Simulation summary

| crystal | symmetry | functional | formation energy [eV per atom] |
|---|---|---|---|
| NiRu₂Hf₃ | P4/mmm | GGA-PBEsol | -0.62 |